* α-cristobalite SiO2(101) with 4.9 single silanols per nm², band of the antisymmetric Si-C stretch of CH3 bonded to Si (mixed with the motion of the slab's own bonds; rock of CH3 bonded to Si; 2 modes per cell) at the reacting site before the step O-SiMe3* + MoO2Cl2 → O-MoO2Cl* + SiMe3Cl (earlier: SiMe3(NMe2) binds at O-H and loses NMe2 as HNMe2), 1.6 nm² cell: r2SCAN+rVV10 (remark: such values missed their lab check in r2SCAN+rVV10; less sure, as it couples to atoms that were held) harmonic wavenumber (intensity-weighted mean) 690 cm-1, harmonic wavenumber with D in place of H 589 cm-1